compound & space group & case & functional & remark & result \\
\hline
wurtzite beryllium monoxide & - & interstitial chlorine diffusion, charge state +1 & HSE06 hybrid DFT & - & migration barrier (within the (0 0 1) plane) 2.11 eV \\
bulk 2H-tungsten(IV) selenide & - & interstitial aluminum diffusion, charge state +1 & r2SCAN meta-GGA & - & migration barrier (within the (0 0 1) plane) 1.30 eV; upper bound on the migration barrier (in all three dimensions) 3.47 eV \\
Cu$_2$MgSiSe$_4$ & Pmn2$_1$ & interstitial copper diffusion, ion charge: 1, path: the easiest & HSE06 on a learned potential's paths & - & migration barrier 0.23 eV \\
CaF2 & Fm-3m & Zn migration by the vacancy mechanism, fluorite-type, on Ca's site, paired with a vacancy of Ca, charge -2 & r2SCAN meta-GGA & - & migration barrier (in all three dimensions) 1.71 eV; top of the highest hop in which the guest moves 1.12 eV \\
rutile tin(IV) oxide & - & interstitial vanadium diffusion, charge state +3, unpaired electrons: 2 & RPA+ on r2SCAN's orbitals & this method missed its lab check & migration barrier (along [0 0 1]) 0.85 eV \\
diamond-cubic carbon & - & interstitial vanadium diffusion, charge state +1 & CCSD(T) embedded in RPA+ & - & migration barrier (in all three dimensions) 3.22 eV \\
HfO2 & - & Fe migration by the interstitial mechanism, monoclinic, charge +3, unpaired electrons: 3 & RPA+ on HSE06's orbitals & If the spin changes on the way, to 5 unpaired electrons, the barrier in r2SCAN could be as low as 3.09 eV; If the spin changes on the way, to 5 unpaired electrons, the barrier in HSE06 could be as low as 2.86 eV; this method missed its lab check & migration barrier (in all three dimensions) 3.48 eV \\
bixbyite diindium trioxide & - & interstitial chlorine diffusion, charge state +1 & CCSD(T) embedded in RPA+ & this method missed its lab check & migration barrier (in all three dimensions) 1.51 eV \\
rock-salt tantalum(IV) carbide & - & Vac$_{C}$-mediated O$_{C}$ diffusion & r2SCAN meta-GGA & - & migration barrier (in all three dimensions) 3.13 eV; top of the highest hop in which the guest moves 1.65 eV \\
BaZrWO$_6$ & P-31c & barium vacancy (Vac$_{Ba}$) diffusion, ion charge: 2, path: the easiest & HSE06 on a learned potential's paths & - & migration barrier 1.93 eV \\
MgO & - & F migration by the vacancy mechanism, rock-salt, on O's site, paired with a vacancy of O, charge +3 & HSE06 hybrid DFT & The guest and the vacancy have formal charges of one sign, so they may repel, and be kept together only by the definition; this method missed its lab check & migration barrier (in all three dimensions) 1.52 eV \\
zircon-type ZrSiO$_4$ & - & interstitial aluminum diffusion, charge state +3 & CCSD(T) embedded in RPA+ & this method missed its lab check & migration barrier (along [0 0 1]) 0.52 eV \\